{"formula": "Si (silicon)", "case": "Mg_Si, charge -1, spin 1/2, about C3v symmetry, nucleus: Si with 4 Si at 2.34 to 2.36 Å, 6.17 Å from the atom with the most spin, mean of 3 alike", "xc": "HSE", "remark": "the isotropic part lacks core polarization", "²⁹Si A-tensor principal component of least magnitude [MHz]": -2.90, "²⁹Si principal hyperfine coupling constant (intermediate in magnitude) [MHz]": -3.08, "silicon-29 hyperfine interaction along the principal axis of strongest coupling [MHz]": -10.2}
{"formula": "the gas-phase dissociation GaF2Cl⁺ → GaF2 + Cl⁺", "xc": "ωB97M-V//ωB97X-D3(BJ)", "remark": "not checked against measurements", "dissociation energy D_0 [eV]": 4.88}
{"formula": "zinc-blende GeSi", "sg": "F-43m", "case": "interstitial Co", "xc": "HSE", "remark": "a lower state may be missing; a further charge may be stable; this method missed its lab check", "maximum stable charge state, q_max [e]": 1, "lowest stable net charge [e]": 0.00}
{"formula": "gas-phase dissociative ionization e⁻ + SiMe(NHMe) → Si(NHMe) + CH3⁺ + 2 e⁻", "xc": "r2SCAN-D4//ωB97X-D3(BJ)", "remark": "not checked against measurements", "thermochemical reaction threshold ΔE(0 K) [eV]": 13.01}
{"formula": "aqueous-phase oxidation of InCl₂(H₂O)-NH₂ (a model cluster for InN) with H₂O₂ at the In-N bond", "case": "3 more waters included explicitly, 1 mol dm⁻³ etchant, oxidation proceeds stepwise", "xc": "ωB97M-V/SMD//B3LYP-D4", "remark": "this method missed its lab check; includes the metal's uptake of water; the metal may hold too few waters", "G_rel of the reactant complex (RC) at 25 °C, with the infinitely separated reactants set to zero [kJ mol⁻¹]": 3.7, "intermediate free energy referenced to the free reactants (bond not yet broken, entering group other than water bonded to the metal, 25 °C) [kJ mol⁻¹]": -8.6, "free energy of the product complex with respect to the isolated reactants at 25 °C [kJ mol⁻¹]": -86.4}
{"formula": "TaSi₂ (tantalum disilicide)", "sg": "P6₂22", "case": "stoichiometric composition", "xc": "RPBE + transition-state theory with r2SCAN vibrations", "remark": "the same calculation in r2SCAN missed its lab check on diffusion in compounds; a lower path may exist", "local Arrhenius slope −kB ∂ln D/∂(1/T) at 300 °C for net-transport, non-tracer D of whole formula units within the basal plane [eV]": 5.79, "base-10 logarithm of the in-plane (basal) formula-unit diffusion coefficient for net, non-tracer transport, in cm²/s, at 100 °C": -78.0, "base-10 logarithm of the in-plane (basal) formula-unit diffusion coefficient for net, non-tracer transport, in cm²/s, at 300 °C": -50.6, "base-10 logarithm of the in-plane (basal) formula-unit diffusion coefficient for net, non-tracer transport, in cm²/s, at 400 °C": -43.1}
{"formula": "β-gallium oxide", "sg": "C2/m", "case": "(V_Ga + Hᵢ) complex, charge -1, spin 1/2, on the Ga site with 4 O at a mean 1.84 Å, about Cs symmetry, nucleus: Ga with 4 O at 1.83 to 1.87 Å, 3.24 Å from the atom with the most spin, mean of 2 alike", "xc": "HSE", "⁶⁹Ga quadrupole coupling constant [MHz]": 15.2, "quadrupole asymmetry parameter": 0.59, "site spin magnetisation (Voronoi-cell integration) [electrons]": -0.001}
{"formula": "gas-phase reaction Fe(mmp)3 → Fe(mmp)2 + mmp", "case": "mmp: 1-methoxy-2-methyl-2-propoxo", "xc": "a collision-limit estimate on ωB97M(2)//PBE0-D3(BJ)", "remark": "not checked against measurements", "log10 k∞ (s⁻¹), upper bound, 200 °C": -8.2, "log10 k∞ (s⁻¹), upper bound, 300 °C": -3.0, "log10 k∞ (s⁻¹), upper bound, 400 °C": 0.6}
{"formula": "underdense amorphous InGaZnO₄ of density 5.24 g/cm³", "case": "O atom (bonded to 1 In and 2 Ga at 1.87 to 2.20 Å), sample 5, generated by quenching, no defect introduced", "xc": "r2SCAN with semicore states", "remark": "such values missed their lab check; a learned potential made the glass", "¹⁷O quadrupole coupling constant (C_Q) [MHz]": 6.69}
{"formula": "amorphous 1:3:6 indium-gallium-zinc oxide", "case": "O atom (bonded to 1 Ga and 2 Zn; to 2 Ga and 2 Zn without the defect; 3.97 Å from the defect) at an O vacancy (charge +2; the missing O was bonded to 1 Ga and 3 Zn; nearest metals Zn at 2.1 Å, Zn at 2.4 Å, Ga at 2.5 Å, Ga at 2.9 Å and Zn at 3.2 Å)", "xc": "r²SCAN", "remark": "such values missed their lab check; a learned potential made the glass; the structure isn't a minimum in HSE06; includes a lasting rearrangement of the glass", "¹⁷O quadrupole coupling constant (C_Q) [MHz]": 4.11, "η (EFG)": 0.66}
{"formula": "CN overlayer on Mo(111)", "case": "slab area 1.2 × 10⁻¹⁴ cm² per cell", "xc": "rev-vdW-DF2", "ΔEf per adsorbate at θ = 0.8 nm⁻² (ref. CH₄(g), NH₃(g), H₂(g)) [eV]": 0.59, "ΔEf per adsorbate at θ = 3.3 nm⁻² (ref. CH₄(g), NH₃(g), H₂(g)) [eV]": 0.46, "ΔEf per adsorbate at θ = 5.8 nm⁻² (ref. CH₄(g), NH₃(g), H₂(g)) [eV]": 0.68, "ΔEf per adsorbate at θ = 7.5 nm⁻² (ref. CH₄(g), NH₃(g), H₂(g)) [eV]": 0.82, "ΔEf per adsorbate at θ = 9.2 nm⁻² (ref. CH₄(g), NH₃(g), H₂(g)) [eV]": 1.15}
{"formula": "methylated amorphous SiO2 (a model of SiOCH), with 2.8 Si-CH3 and 1.4 OH per nm²", "case": "reaction MeSH → SMe* + H* (by S-H scission, opening one of the surface's Si-O bonds; MeSH = methanethiol), 1.45 nm² cell", "xc": "ωB97M-V//r2SCAN+rVV10", "remark": "not checked against measurements; one patch of a glass that a learned potential made; the slab may have a lower form", "energy change of reaction from isolated reactants to adsorbed products [eV]": -0.28}
{"formula": "S vacancy near the interface of an amorphous Al₂O₃ layer on a MoS₂ monolayer", "case": "1.5 Å into the monolayer MoS2 from interface 1, total charge +1, reaction: H in the S vacancy → the vacancy + H on a nearby anion", "xc": "HISS", "remark": "one path at one site in one model; an end point may not be fully relaxed; not checked against measurements", "forward energy barrier [eV]": 1.88}
{"formula": "single Al adatom on the mixed Al/Sc-terminated (211) surface of L1_2-Al₃Sc", "case": "most stable termination, unreconstructed", "xc": "RPBE + transition-state theory with r2SCAN vibrations", "remark": "the same calculation in r2SCAN missed its lab check on pure metals' adatoms", "base-10 logarithm of the defect diffusion coefficient (cm²/s) across [011̄] at 300 °C": -12.1, "log10 [δ_sD_s (cm³/s)] across [011̄], 100 °C, stoichiometric compound": -29.0, "log10 [δ_sD_s (cm³/s)] across [011̄], 300 °C, stoichiometric compound": -21.9, "log10 [δ_sD_s (cm³/s)] across [011̄], 400 °C, stoichiometric compound": -19.9}
{"formula": "NiAl (nickel monoaluminide)", "sg": "Pm3̄m", "case": "C interstitial migration, rate-limiting transition state for 3D diffusion, C with 2 Ni and 2 Al neighbors", "xc": "r²SCAN", "remark": "rough, from a coarse k-mesh", "defect relaxation volume [Å³]": 10.5}
{"formula": "dissociative ionization of gas-phase SbF₃ by electron impact to give SbF₂⁺ + F + 2e⁻", "xc": "PBE0-D3(BJ)//ωB97X-D3(BJ)", "remark": "not checked against measurements", "thermochemical reaction threshold ΔE(0 K) [eV]": 13.52}
{"formula": "sinoite (disilicon dinitride oxide)", "case": "Al_Si, charge 0, spin 1/2, about C1 symmetry, nucleus: N with 2 Si at 1.76 Å and 1 Al at 1.93 Å, with the most spin", "xc": "DD-PBE0 on HSE06 geometries", "isotropic ¹⁴N hfcc [MHz]": 26.6, "dipolar hyperfine coupling T of ¹⁴N (A∥ = A_iso + 2T) [MHz]": 38.5, "¹⁴N nuclear quadrupole coupling constant [MHz]": 4.97, "site spin magnetisation (Voronoi-cell integration) [electrons]": 0.822}
{"formula": "H2O adsorbed on hydroxylated monoclinic HfO2(-111), with 2.3 terminal OH and 2.3 bridging OH per nm²", "case": "coverage 0.76 per nm², intact", "xc": "RPA+rSE@PBEsol//r2SCAN+rVV10", "remark": "not checked against measurements", "Ead (negative values indicate attraction to the surface) [eV]": -1.36}
{"formula": "atomic Si on the Al/Rh-terminated RhAl(110) surface", "case": "1.3 Si atoms/nm², most stable site", "xc": "RPBE on rescaled rev-vdW-DF2 geometries", "remark": "the same calculation in rev-vdW-DF2 missed its lab check on pure metals", "adsorption energy (Si taken from solid Si, negative if exothermic) [eV]": -0.02}
{"formula": "amorphous 3:1:2 indium-gallium-zinc oxide", "case": "Ga atom (bonded to 6 O at 1.97 to 2.04 Å), sample 3, generated by quenching, no defect introduced", "xc": "HSE06 on r2SCAN geometries", "remark": "such values missed their lab check; a learned potential made the glass", "⁷¹Ga quadrupolar coupling constant C_Q [MHz]": -6.8}
{"formula": "C in place of one Si atom 0.6 Å below the Ni-terminated δ-Ni2Si(100) surface", "case": "axes b < a < c", "xc": "BEEF-vdW on rescaled rev-vdW-DF2 geometries", "remark": "the same calculation in rev-vdW-DF2 missed its lab check on pure metals; the clean slab may be magnetic", "C-on-Si formation energy E_form (chemical potentials: gas-phase CH₄ − 2 H₂ for C, elemental solid for Si) [eV]": 3.77}
{"formula": "gas-phase dissociation AlMe(NEtMe)⁺ → Al(NEtMe)⁺ + CH3", "xc": "ωB97M-V//ωB97X-D3(BJ)", "remark": "not checked against measurements", "dissociation energy D_0 [eV]": 3.43}
{"formula": "a free-standing (011) film of 6 cation layers cut from polar orthorhombic (Pca21) ZrO2", "case": "polar axis c, with 1 × (F⁻ added on the positive face and O replaced by F on the negative face) per 38 Å² cell", "xc": "r2SCAN on r2SCAN+rVV10 geometries", "remark": "not checked against measurements", "surface energy σ (mean of both faces, relative to the crystal and free HF and H2O at 0 K) [J/m²]": 0.90, "excess energy over the bulk monoclinic (P21/c) polymorph and free HF and H₂O molecules at 0 K [meV per cation]": 403.7, "energy of the parent bulk crystal relative to the bulk monoclinic (P21/c) phase [meV per cation]": 50.0, "vacuum level on the side the polarization points toward minus that on the opposite side [eV]": 1.87}
{"formula": "Ta(NtBu)(NEt2)3 adsorbed on bare Ru(0001)", "case": "molecular adsorption, coverage 0.63 nm⁻²", "xc": "rev-vdW-DF2", "shortest bond from adsorbate Ta to surface Ru [Å]": 2.51}